With PET-OMat-S (machine-learned potential), we obtain for Rh8CoNi in P2/m a vt (polycrystal) of 3.377 km/s and a θD from elastic constants of 468.5 K.
With PET-MAD-S 1.6 (machine-learned potential), we obtain for Ta5VPd4 in Cmmm a vt (polycrystal) of 1.889 km/s and a θD from elastic constants of 250.2 K.
Calculations on Rb2CuAgZn2Se4 in C2/m with HISS yield a vt (polycrystal) of 1.196 km/s and a θD from elastic constants of 132.6 K.
Calculations on Tl2Li3I5 in C2/m with GGA-PBEsol yield a vt (polycrystal) of 1.148 km/s and a θD from elastic constants of 119.9 K.